DFT results

Q: What does r2SCAN ΔSCF on HSE06 geometries give for an O atom (bonded to 2 Si at 1.60 to 1.65 Å with an angle of 151°; 3.9 Å from the defect's centre; 0.9 Å into the amorphous SiO2 from the interface) at a Si dangling bond (backed by three Si, a centre of the Pb family) (charge 0; spin moment 1 μB; 0.8 Å into the Si from the interface) in a stack of SiO2/Si(111) stack (remark: atoms' shifts narrowly missed their lab check; one small model of the interface; the mean of any spin-split line)?
A: The core-level O 1s binding-energy shift (relative to the same atom without the defect) is -0.01 eV.

Q: What does PBEsol ΔSCF on r2SCAN geometries give for the complex formed by zinc-site silicon and zinc-site sodium in B4 zinc monoxide (charge +1, atom: O with 1 Si at 1.63 Å, 2 Zn at 2.07 to 2.09 Å and 1 Na at 2.26 Å, 1.6 Å from the defect) (remark: such values missed their lab check)?
A: The core-level O 1s binding-energy shift (relative to the perfect crystal) is 1.30 eV.

Task: estimate the HSE06 ΔSCF on r2SCAN geometries result for an O atom (of a hydroxyl; neighbours Zn at 1.99 Å (which has 4 O), In at 2.32 Å (6 O); H at 0.962 Å; 0.96 Å from the defect) at interstitial H (charge -1; as a hydroxyl; nearest metals Zn at 2.5 Å, Ga at 2.7 Å, Ga at 2.8 Å, Zn at 2.8 Å and In at 2.9 Å) in amorphous InGaZnO4 (cooled at 3 K/ps) (remark: a learned potential made the glass; metals trap two of the electrons, and in HSE06 such forms are almost never as stable as charge +1; without the cell's charged background, about 0.2 eV higher per unit of positive charge).
Answer: core-level O 1s binding-energy shift (relative to its element's mean in the defect-free film) 0.21 eV

Q: What does r2SCAN ΔSCF give for an O atom (of a hydroxyl; neighbours Ga at 1.85 Å (which has 4 O), In at 2.11 Å (6 O); H at 1.003 Å; 1.0 Å from the defect) at interstitial H (charge +1; as a hydroxyl; nearest metals Ga at 2.5 Å, Ga at 2.5 Å, In at 2.6 Å, Ga at 2.9 Å and Ga at 3.3 Å) in amorphous In-Ga-Zn oxide (In:Ga:Zn = 1:2:1) (remark: a learned potential made the glass; without the cell's charged background, about 0.2 eV higher per unit of positive charge)?
A: The core-level O 1s binding-energy shift (relative to its element's mean in the defect-free film) is 0.98 eV.

Q: What does LAK ΔSCF on r2SCAN geometries give for an O atom (neighbours Ga at 1.89 Å (which has 5 O), In at 2.16 Å (6 O), In at 2.26 Å (6 O), In at 2.33 Å (6 O)) in a-InGaZnO (In:Ga:Zn = 10:1:1) (defect-free, quenched sample 3) (remark: not checked against measurements; a learned potential made the glass)?
A: The core-level O 1s binding-energy shift (relative to its element's mean in the defect-free film) is 0.10 eV.

Q: What does HSE06 ΔSCF on r2SCAN+rVV10 geometries give for an O atom (bonded to N, and to Al of the surface) of intact adsorbed N2O on pristine (0001) facet of α-phase Al2O3 (coverage 0.73 per nm²) (remark: not checked against measurements; less sure, as electrons probably drifted into a level that the hole pulls down)?
A: The core-level O 1s binding-energy shift (relative to O bonded to N in gaseous N2O) is 0.10 eV.

Task: estimate the HSE06 ΔSCF on r2SCAN geometries result for an O atom (neighbours In at 2.05 Å (which has 5 O), In at 2.07 Å (5 O), In at 2.14 Å (4 O); 2.44 Å from the defect) at an O vacancy (charge 0; the missing O was bonded to 4 In; nearest metals In at 1.6 Å, In at 2.0 Å, In at 2.2 Å, In at 2.6 Å and Ga at 3.7 Å) in amorphous In-Ga-Zn oxide (In:Ga:Zn = 4:1:1) (remark: not checked against measurements; a learned potential made the glass; it may ionize in a larger cell).
Answer: core-level O 1s binding-energy shift (relative to its element's mean in the defect-free film) -0.38 eV

Q: What does HSE06 ΔSCF on r2SCAN geometries give for the complex formed by a nitrogen interstitial and a nitrogen interstitial in monoclinic hafnium(IV) oxide (charge -2, on the O site with 3 Hf at 2.04 to 2.14 Å, atom: O with 4 Hf at 2.10 to 2.57 Å, 2 N at 2.31 to 2.65 Å and 3 O at 2.39 to 2.56 Å, part of the defect) (remark: such values missed their lab check)?
A: The core-level O 1s binding-energy shift (relative to the mean over O's sites in the perfect crystal) is -1.45 eV.

Q: What does r2SCAN ΔSCF on HSE06 geometries give for an O atom (bonded to 1 Si at 1.61 Å and 1 Hf at 1.93 Å with an angle of 156°; 1.5 Å into the amorphous SiO2 from the SiO2/HfO2 interface nearest the channel's upper face) in a stack of aluminum-doped HfO2/SiO2 on (001) silicon (remark: atoms' shifts narrowly missed their lab check; one small model of the interface; a final state kept from drawing electrons into an empty level)?
A: The core-level O 1s binding-energy shift (relative to the mean line inside the amorphous SiO2 on the channel's upper face) is -0.68 eV.

Q: What does r2SCAN ΔSCF give for an O atom (neighbours Ga at 1.90 Å (which has 5 O), In at 2.04 Å (5 O), In at 2.15 Å (6 O), Zn at 2.36 Å (4 O); 2.34 Å from the defect) at interstitial H (charge -1; as H on metal; nearest metals Zn at 1.6 Å, Zn at 1.7 Å, In at 2.9 Å, In at 3.1 Å and Zn at 3.3 Å) in a-InGaZnO (In:Ga:Zn = 2:1:3) (remark: not checked against measurements; a learned potential made the glass; usually not the lowest form at this charge; without the cell's charged background, about 0.2 eV higher per unit of positive charge)?
A: The core-level O 1s binding-energy shift (relative to its element's mean in the defect-free film) is -0.11 eV.

Task: estimate the r2SCAN ΔSCF result for an O atom (neighbours Zn at 1.92 Å (which has 4 O), In at 2.04 Å (5 O), In at 2.09 Å (5 O); 3.88 Å from the defect) at an O vacancy holding one H (charge +1; as H on metal; the missing O was bonded to 3 In and 1 Zn; nearest metals Zn at 2.2 Å, In at 2.2 Å, In at 2.3 Å, In at 2.3 Å and Zn at 3.4 Å) in amorphous In-Zn oxide (In:Zn = 2:1) (remark: not checked against measurements; a learned potential made the glass; without the cell's charged background, about 0.2 eV higher per unit of positive charge).
Answer: core-level O 1s binding-energy shift (relative to its element's mean in the defect-free film) -0.27 eV

Task: estimate the r2SCAN ΔSCF on r2SCAN+rVV10 geometries result for an O atom (bonded to Si and 2 Ni of the surface) of reacted O3 (split into O (on Si) and 2 × O (on Ni and Si)) on bare NiSi(010), in the setting Pnma, whose b is the shortest axis (coverage 0.89 per nm²) (remark: not checked against measurements; the thin slab distorts; the surface is metastable, as it has a lower form; other products may be lower).
Answer: core-level O 1s binding-energy shift (relative to O bonded to O in gaseous O3, after adding the adsorbate-free surface's work function) -6.74 eV, initial-state part of the O 1s shift (relative to O bonded to O in gaseous O3, after adding the adsorbate-free surface's work function) -2.60 eV and final-state (screening) part of the O 1s shift (relative to O bonded to O in gaseous O3, after adding the adsorbate-free surface's work function) -4.14 eV